{"compound": "TaWTe₄", "space_group": "No. 187", "system": "neutral vacant tungsten site, supercell of 24 atoms", "method": "rev-vdW-DF2", "mean outward NN displacement Δr around the defect [Å]": -0.064, "maximum atomic displacement in the host lattice [Å]": 0.151}
{"compound": "FeB-type TiSi", "space_group": "No. 62", "system": "neutral vacant titanium site, supercell of 32 atoms", "method": "PBEsol", "mean outward NN displacement Δr around the defect [Å]": -0.095, "maximum atomic displacement in the host lattice [Å]": 0.134}
{"compound": "Be₂SiGeAs₄", "space_group": "No. 82", "system": "neutral antisite germanium on the beryllium sublattice (site 1 of 2), supercell of 32 atoms", "method": "PBE", "mean outward NN displacement Δr around the defect [Å]": 0.228, "maximum atomic displacement in the host lattice [Å]": 0.229}
{"compound": "tuite (Ca₃P₂O₈)", "system": "neutral vacant oxygen site (2-fold site), supercell of 52 atoms", "method": "PBEsol", "mean outward NN displacement Δr around the defect [Å]": -0.232, "maximum atomic displacement in the host lattice [Å]": 0.232}